Simulation summary

When CuMn2InS4 in I-42m, no. 121 is calculated with DFT (PBEsol), the magnetic moment is 0.0 μB per atom. When FeRh2In in P4/mmm, no. 123 (at p = 12 GPa) is calculated with TASK, the magnetic moment is 1.1 μB per atom. When GdGaAl3 in I4mm, no. 107 is calculated with PBEsol+SOC, the magnetic moment is 1.4 μB per atom. When GdAsO4 in I41/amd (+2.25% shear strain between [110] and [001]) is calculated with hybrid DFT (HSE06), the magnetic moment is 1.2 μB per atom.